Relaxed structures from a DFT study of interstitial O near the interface of monoclinic HfO2(001) on amorphous SiO2

They can include metastable forms and reference structures, such as a clean host or a free molecule. Learned potentials proposed many of the starting structures, and made any amorphous part.

A periodic cell (Hf100O357Si78), relaxed in HSE06:
535
Lattice="11.5873 11.5557 0 -11.3424 11.5557 0 0 0 26.6217" pbc="T T T"
O -0.963 1.865 0.109
O 0.526 4.1 0.088
O 2.88 8.627 0.127
O -3.517 8.827 0.096
O 7.994 8.915 0.136
O -8.024 11.297 0.089
O 3.445 11.317 0.078
O -0.84 13.385 0.113
O 0.658 15.633 0.069
O 3.009 20.187 0.097
O 1.214 6.741 0.228
O 1.3 18.297 0.222
O 6.44 6.583 0.275
O -5.254 15.536 0.278
O 6.279 15.69 0.313
O -1.837 5.303 0.535
O 0.589 9.317 0.517
O -8.577 13.828 0.522
O 2.915 13.85 0.514
O -1.72 16.883 0.524
O 0.726 20.873 0.504
O -3.89 11.824 0.621
Hf -5.776 11.392 0.665
Hf 5.684 11.372 0.675
O 7.572 11.791 0.666
O -6.018 7.002 0.777
Hf -1.473 9.039 0.976
Hf 3.654 18.326 0.965
Hf -1.321 20.588 0.968
Hf 3.283 6.709 1.093
Hf 0.778 2.226 1.24
O 5.371 6.686 1.241
Hf 0.911 13.795 1.226
Hf -3.705 16.139 1.188
Hf -3.719 4.487 1.26
Hf 9.251 12.348 1.412
Hf -2.245 12.412 1.417
Hf -6.671 14.694 1.387
Hf 4.846 14.733 1.392
Hf 0.073 5.571 1.611
Hf -9.055 10.091 1.558
Hf 2.418 10.112 1.561
Hf 0.237 17.151 1.594
O 3.469 4.79 1.745
Hf -4.647 7.989 1.672
Hf 6.911 7.977 1.71
O 5.797 9.646 1.824
O -10.146 11.869 1.795
O 1.324 11.874 1.78
O 8.437 14.245 1.816
O -3.054 14.323 1.793
O 3.742 16.444 1.765
O -5.618 9.722 1.883
O -0.837 7.362 2.011
O -0.717 18.924 2.019
O -1.351 10.724 2.393
O 10.128 10.69 2.409
O -5.888 12.995 2.365
O 5.6 13.006 2.376
O -3.715 6.175 2.469
O 1.034 15.335 2.548
O 0.875 3.778 2.572
O 3.288 8.339 2.592
O -8.176 8.354 2.574
O -3.553 17.704 2.579
O -0.646 1.737 2.749
O -2.85 8.687 2.715
O 8.612 8.674 2.727
O -0.519 13.314 2.74
O 1.714 6.289 2.767
O -7.613 10.954 2.795
O 3.879 10.965 2.768
O -5.089 15.618 2.8
O 6.43 15.58 2.832
O 1.812 17.829 2.816
O -1.145 5.128 3.247
O 3.666 14.404 3.232
O 1.256 9.743 3.271
O 8.293 12.133 3.301
O -3.203 12.161 3.287
O -7.806 14.389 3.281
O -0.973 16.696 3.267
O 1.367 21.286 3.272
O -5.564 7.587 3.498
O 5.982 7.642 3.586
Hf 0.334 11.565 3.65
Hf 2.613 4.588 3.711
Hf -1.984 6.991 3.717
Hf -6.625 9.345 3.749
Hf 4.859 9.338 3.745
Hf -11.121 11.551 3.664
Hf 7.266 13.847 3.691
Hf -4.206 13.905 3.663
Hf 2.744 16.172 3.696
Hf -1.845 18.521 3.735
Hf 4.099 12.605 4.034
Hf -2.804 10.333 4.086
Hf 8.675 10.313 4.108
Hf -7.363 12.588 4.053
Hf 1.894 19.485 4.138
Hf -0.613 3.342 4.177
Hf -5.149 5.692 4.182
Hf 1.768 7.942 4.15
Hf -0.483 14.916 4.163
Hf -5.019 17.264 4.186
O 4.306 5.435 4.441
O -4.809 10.051 4.448
O 6.656 10.102 4.423
O -9.406 12.332 4.43
O 2.062 12.343 4.409
O -2.614 3.05 4.513
O -2.49 14.619 4.504
O 4.444 16.951 4.481
O -0.237 7.562 4.564
O -0.105 19.12 4.582
O -0.921 10.56 5.037
O -5.472 12.891 5.033
O 5.987 12.883 5.044
O 1.304 3.629 5.12
O -3.247 5.941 5.124
O 10.553 10.56 5.06
O 1.432 15.195 5.106
O -7.817 8.252 5.164
O 3.645 8.256 5.165
O -3.112 17.497 5.17
O -0.313 1.474 5.345
O 4.382 10.721 5.344
O -0.186 13.025 5.334
O 2.05 6.077 5.398
O -2.512 8.394 5.367
O -7.079 10.721 5.355
O -4.741 15.349 5.37
O 6.727 15.343 5.391
O 2.191 17.633 5.417
O -2.386 19.952 5.375
O 1.363 8.978 5.92
O -3.18 11.303 5.922
O 8.287 11.296 5.936
O -7.743 13.576 5.928
O 3.721 13.6 5.904
O 1.492 20.53 5.926
O -0.969 4.385 5.966
O -0.84 15.929 5.975
O -5.508 6.595 6.055
O 5.952 6.567 6.081
Hf 1.597 1.734 6.296
Hf -0.617 8.627 6.34
Hf -5.175 10.969 6.295
Hf 6.285 10.973 6.291
Hf 1.719 13.298 6.282
Hf -2.861 15.621 6.349
Hf -0.484 20.18 6.348
Hf -2.986 4.062 6.353
Hf 3.926 6.362 6.368
Hf 4.052 17.916 6.378
Hf 3.113 9.662 6.747
Hf -1.436 11.981 6.71
Hf 10.03 11.978 6.723
Hf -6.019 14.309 6.713
Hf 5.441 14.312 6.721
Hf 0.771 5.068 6.795
Hf -3.765 7.354 6.793
Hf -8.354 9.656 6.752
Hf 0.898 16.623 6.794
Hf -3.64 18.904 6.8
O 2.139 11.449 7.04
O 4.341 4.523 7.115
O -4.75 9.129 7.099
O 6.702 9.123 7.081
O -9.329 11.441 7.051
O -2.374 13.792 7.13
O 9.092 13.795 7.135
O 4.487 16.091 7.142
O -0.152 6.861 7.233
O -0.026 18.413 7.243
O -0.586 10.282 7.64
O 1.649 3.355 7.721
O -5.132 12.607 7.657
O 6.332 12.608 7.66
O 1.775 14.911 7.715
O -0.462 21.835 7.655
O -2.893 5.66 7.774
O -7.462 7.959 7.77
O 4 7.959 7.765
O -2.768 17.208 7.793
O -6.676 10.521 7.935
O 4.785 10.524 7.928
O 0.227 12.847 7.946
O 0.106 1.289 7.955
O 2.448 5.921 8.03
O -2.11 8.198 8.029
O -4.325 15.184 7.985
O 7.145 15.183 7.996
O 2.574 17.474 8.042
O -1.988 19.75 8.033
O 2.011 9.305 8.505
O -2.514 11.64 8.516
O 8.956 11.643 8.527
O -7.049 13.996 8.544
O 4.406 13.99 8.54
O 2.135 20.857 8.514
O -0.308 4.712 8.623
O -0.179 16.267 8.627
O -4.795 7.04 8.681
O 6.676 7.045 8.689
Hf -5.796 8.81 8.941
Hf 5.668 8.81 8.935
Hf -10.373 11.112 8.882
Hf 1.09 11.116 8.872
Hf -3.431 13.43 8.897
Hf 8.035 13.43 8.905
Hf 3.323 4.207 8.966
Hf 3.447 15.764 8.974
Hf -1.234 6.516 9.068
Hf -1.109 18.069 9.072
Hf -6.638 12.156 9.285
Hf 4.826 12.155 9.286
Hf 0.161 2.896 9.379
Hf -4.364 5.21 9.44
Hf 2.491 7.556 9.45
Hf -2.086 9.836 9.357
Hf 9.382 9.832 9.362
Hf 0.283 14.45 9.374
Hf -4.239 16.766 9.439
Hf 2.615 19.11 9.458
O -4.072 9.541 9.726
O 7.391 9.55 9.716
O -8.634 11.819 9.667
O 2.83 11.817 9.663
O -6.249 16.46 9.847
O -1.826 2.443 9.871
O 0.529 7.106 9.919
O -1.705 13.998 9.866
O 5.219 16.451 9.862
O 0.654 18.659 9.928
O -0.208 10.137 10.198
O -0.082 21.689 10.209
O 2.024 3.183 10.308
O -4.753 12.401 10.251
O 6.711 12.402 10.255
O 2.145 14.737 10.306
O -2.501 5.381 10.4
O -7.036 7.74 10.393
O 4.426 7.742 10.385
O -2.378 16.941 10.412
O -6.324 10.23 10.514
O 5.139 10.231 10.509
O 0.589 12.549 10.546
O 7.461 14.849 10.533
O -4.005 14.85 10.526
O 0.467 0.994 10.552
O 2.832 5.604 10.629
O 2.959 17.158 10.637
O -1.77 7.916 10.726
O -1.647 19.476 10.726
O 2.112 8.833 11.104
O 8.972 10.948 11.141
O -2.494 10.953 11.135
O -7.023 13.174 11.069
O 4.441 13.178 11.067
O 2.237 20.388 11.111
O -0.211 3.87 11.256
O -0.088 15.42 11.255
O -4.749 6.118 11.515
Hf -9.02 12.766 11.529
Hf 2.444 12.767 11.525
O -4.629 17.67 11.512
Hf -2.247 3.626 11.589
Hf 4.709 5.926 11.618
Hf -4.401 10.459 11.601
Hf 7.063 10.457 11.599
Hf -2.123 15.18 11.587
Hf 4.833 17.479 11.628
Hf 0.116 8.249 11.707
Hf 0.241 19.806 11.712
Hf -0.708 11.533 11.829
Hf 10.757 11.531 11.835
Hf -5.212 13.756 11.79
Hf 6.252 13.755 11.795
Hf -7.608 9.464 11.901
Hf 3.854 9.466 11.894
Hf 1.556 4.593 12.03
Hf 1.678 16.147 12.03
O -8.443 11.138 12.343
O 3.021 11.14 12.34
Hf -3.054 7.03 12.384
O -3.94 8.758 12.37
O 7.518 8.751 12.36
Hf -2.93 18.581 12.378
O -6.334 15.413 12.479
O 5.133 15.413 12.49
O 1.462 6.871 12.569
O 1.587 18.426 12.574
O -0.449 9.835 12.705
O -0.327 21.39 12.713
O 2.543 2.891 12.848
O -1.708 13.203 12.796
O 9.757 13.204 12.798
O 2.665 14.445 12.845
O -4.139 12.227 12.876
O 7.326 12.227 12.877
O -7.458 7.703 12.998
O 4.006 7.706 12.99
O -3.729 14.625 13.037
O 7.737 14.625 13.041
O -2.116 4.942 13.089
O -6.008 10.508 13.085
O 5.456 10.509 13.082
O -1.993 16.492 13.09
O -0.983 7.069 13.174
O -10.652 12.204 13.155
O 0.81 12.205 13.153
O -0.858 18.619 13.165
O 3.287 5.389 13.263
O 3.41 16.941 13.271
Si -7.342 14.666 13.538
Si 4.119 14.664 13.542
Si 2.718 6.881 13.583
O -6.56 13.158 13.599
O 4.902 13.157 13.596
Si -3.096 13.259 13.643
Si 8.369 13.258 13.645
O 0.596 16.33 13.649
Si 2.84 18.433 13.589
O 0.473 4.779 13.651
Si -0.878 5.58 13.936
Si -0.754 17.133 13.931
Si -6.31 11.61 14.232
Si 5.153 11.61 14.231
O 1.601 9.819 14.264
O 1.725 21.371 14.268
O -3.406 6.925 14.36
O -3.268 18.481 14.357
Si -10.643 11.273 14.466
Si 0.82 11.275 14.465
O -7.433 15.085 15.049
O 2.309 7.404 15.059
O -0.683 11.006 15.061
O 10.783 11.009 15.061
O -7.545 11.057 15.07
O 3.918 11.057 15.069
O 4.015 15.069 15.056
O 2.428 18.955 15.066
O -3.148 13.237 15.265
O 8.317 13.235 15.267
O -5.208 11.805 15.384
O 6.254 11.808 15.382
O -1.053 5.382 15.536
Si 1.617 8.795 15.531
O -0.925 16.937 15.53
Si 1.738 20.347 15.536
O -2.497 9.086 15.565
O 8.967 9.094 15.563
O -9.836 11.952 15.718
O 1.627 11.956 15.716
Si -3.253 7.649 15.772
Si -3.116 19.204 15.77
O 0.073 8.634 15.951
Si -1.11 9.755 16.011
O 0.194 20.193 15.958
Si -0.989 21.316 16.012
Si -4.453 12.939 16.233
Si 7.009 12.942 16.232
Si -8.568 11.119 16.299
Si 2.895 11.123 16.298
O 6.769 7.846 16.414
O -4.708 7.866 16.417
O -5.346 14.289 16.444
O 6.12 14.296 16.437
Si -6.737 15.136 16.489
Si 4.726 15.137 16.49
O -9.005 9.59 16.676
O 2.456 9.595 16.674
O 4.777 5.152 16.793
O 4.887 16.713 16.781
O -2.47 6.855 16.979
O -2.318 18.425 16.977
Si -1.228 5.833 17.074
Si -1.086 17.39 17.067
O -1.225 10.299 17.51
O 10.237 10.309 17.508
O -7.825 14.516 17.496
O 3.653 14.52 17.514
O 0.111 6.577 17.588
O 4.563 7.711 17.632
O -7.937 11.871 17.566
O 3.53 11.876 17.564
O 0.267 18.113 17.578
O -6.896 7.704 17.667
O -4.129 12.324 17.69
O 7.325 12.329 17.691
Si -5.387 8.312 17.794
Si 6.073 8.31 17.776
Si 4.174 6.158 17.916
O -5.151 9.897 17.895
O 6.319 9.895 17.866
Si 4.315 17.701 17.935
O 2.59 6.007 18.071
O 2.736 17.547 18.133
O -1.45 4.656 18.209
O -1.318 16.207 18.192
Si -8.274 13.244 18.363
Si 3.2 13.243 18.372
O 1.496 1.704 18.692
Si -4.426 11.084 18.718
Si 7.032 11.076 18.707
O 1.627 13.263 18.699
Si 1.186 6.367 18.764
Si 1.315 17.915 18.782
Si -1.395 10.575 19.075
Si 10.063 10.58 19.074
O -4.812 7.679 19.186
O 6.625 7.686 19.179
O 4.903 5.688 19.275
O 5.091 17.208 19.261
O -2.99 10.687 19.374
O 8.466 10.687 19.367
O -0.593 11.919 19.442
O 10.861 11.926 19.445
O 1.334 7.705 19.636
O 1.443 19.26 19.647
Si -0.752 4.367 19.677
O 0.657 5.167 19.706
O -7.371 13.29 19.681
O 4.102 13.28 19.692
Si -0.64 15.916 19.667
O 0.764 16.723 19.722
Si 0.385 1.46 19.847
Si 0.511 13.015 19.848
O -0.71 9.378 19.932
O -5.499 11.411 19.876
O 5.95 11.382 19.863
O -0.594 20.94 19.928
O -0.445 2.825 19.994
O -0.325 14.376 19.991
Si -5.328 6.421 20.056
Si 6.098 6.433 20.051
O -4.09 5.438 20.322
O -4.02 16.979 20.284
Si 0.736 8.909 20.501
O -9.642 10.116 20.457
O 1.828 10.115 20.457
Si 0.848 20.471 20.506
Si 4.948 12.337 20.682
Si -6.522 12.359 20.679
O -1.671 4.859 20.917
O -1.588 16.401 20.883
O -10.154 12.548 21.196
O 1.312 12.546 21.199
Si -3.135 5.002 21.547
O -6.003 6.812 21.485
O 5.45 6.838 21.488
O -7.656 11.549 21.542
O -5.526 13.308 21.505
O 5.965 13.265 21.509
Si -3.049 16.579 21.51
Si -9.258 11.233 21.58
Si 2.206 11.231 21.583
O 3.808 11.541 21.551
O 5.358 15.74 22.001
O -6.164 15.777 22.026
O 0.566 8.469 22.055
O 7.882 15.138 22.145
O 0.668 20.043 22.061
O -3.629 15.183 22.156
Si 6.382 14.543 22.376
Si -5.126 14.584 22.385
Si 5.039 5.735 22.597
Si 5.161 17.246 22.572
O -3.054 17.802 22.591
O -3.163 6.179 22.684
O -9.726 10.605 23.02
O 1.727 10.602 23.02
O 3.673 17.364 23.123
O 3.579 5.909 23.208
Si 0.759 9.329 23.407
Si 0.884 20.896 23.415
O -5.289 17.413 23.844
O -5.454 5.837 23.855
O -0.677 9.805 23.946
O -5.31 14.023 23.903
O 6.203 14.002 23.901
Si -3.893 18.182 23.942
Si -4.062 6.606 23.978
O -0.537 21.402 23.968
O -4.335 8.169 24.233
O 7.2 8.182 24.263
O -1.199 12.249 24.33
O 10.266 12.293 24.334
O -0.128 2.991 24.429
O -0.134 14.548 24.434
O 1.88 16.133 24.377
O 1.737 4.801 24.459
O -3.174 10.405 24.483
O 8.307 10.447 24.506
O 1.352 8.412 24.603
O -7.859 12.991 24.572
O 3.664 12.989 24.588
Si 3.365 16.697 24.576
O 1.47 19.963 24.596
Si 3.272 5.223 24.651
O -0.763 5.479 24.774
Si -1.648 10.759 24.795
Si 9.832 10.8 24.81
O -0.529 17.095 24.778
Si -6.564 13.969 24.896
Si 4.955 13.966 24.906
O -7.217 15.432 24.942
O 4.318 15.436 24.948
Si 0.361 4.38 25.098
Si 0.486 15.897 25.079
Si -0.347 1.626 25.218
Si -0.251 13.168 25.212
O -3.088 17.528 25.177
O -3.314 6.04 25.303
Si -4.177 9.406 25.281
Si 7.324 9.427 25.306
O -5.508 10.184 25.706
O 5.97 10.188 25.703
O -10.219 12.598 25.703
O 1.258 12.646 25.67
O 3.557 17.746 25.727
Si -1.779 6.214 25.782
O 3.576 6.205 25.848
Si -1.61 17.773 25.762
O -1.292 7.709 26.025
Si -8.579 12.627 25.982
Si 2.892 12.653 25.976
O -1.188 19.289 26.008
Si 1.383 8.238 26.199
Si 1.512 19.769 26.193
O -6.199 13.302 26.349
O -1.49 10.753 26.408
O 10.004 10.803 26.427
O 5.345 13.356 26.375
